Crystal	Case	Functional	Remark	Bader charge of the attacked Sr [e]	Bader charge of the leaving O [e]
non-crystalline SrTiO$_{3}$	reaction Sr-O + HF → Sr-F + H-O of one molecule with one Sr-O bond, one 2.65 Å bond picked as representative, attacked Sr with 7 O and leaving O with 1 Ti + 3 Sr at 101°/116°/125° to the bond, unexposed site	r2SCAN+rVV10	a learned potential made the glass	1.66	-1.32